Calculations on defect complex of an oxygen vacancy and an added hydrogen atom near the a-HfO2/a-InGaZnO4 heterointerface (d_int = 1.1 Å (in a-HfO2, from interface #1)) with HISS (remark: one site in one model; one charge is only metastable; the passivant doesn't stay bonded at the defect; includes a wider rearrangement of the stack; its depth differs with its charge; the same calculation in HSE06 missed its lab check) yield a transition level above valence band of amorphous InGaZnO4 (+3/+2) of 7.00 eV.
With HSE06 on r²SCAN geometries, we obtain for an O atom (bonded to 3 Ga at 1.85 to 1.89 Å) (the highest in coupling of 4 such) in Ga-Zn-O in the amorphous phase (Ga:Zn at. ratio 5:1) (no defects, quench #8) (remark: such values missed their lab check; a learned potential made the glass) a quadrupole coupling C_Q of ¹⁷O of 6.06 MHz.
With r²SCAN on r²SCAN+rVV10 geometries, we obtain for a surface Si atom (bonded to 2 Si and Ge, and to O of the adsorbate; 0.7 Å below the adsorbate-free surface's top heavy atom) beside intact adsorbed HCOOH on bare Si0.5Ge0.5(100), with buckled dimers (p(2×2)) (coverage 0.82 per nm²) (remark: one random arrangement of the alloy) a Bader charge of Si (ground state) of 0.31 e and a Bader charge of Si (with the core hole, counting its charge) of -0.34 e.
With rev-vdW-DF2, we obtain for the band of the W-F stretch of F bonded to Hf and W (mixed with the Hf-F stretch of F bonded to Hf and W; skeletal bend at W bonded to five F and two O; one mode per cell) at the reacting site after the step O-H* + WF6 → O-WF5* + HF on hydroxylated monoclinic HfO2(-111) slab carrying 2.3 bridging and 2.3 terminal OH groups per square nanometer (slab model with a cell area of 1.3 nm²) (remark: other bonds also changed, which the equation doesn't show; the product may have lower forms) a mean length of the stretching bonds of 2.112 Å.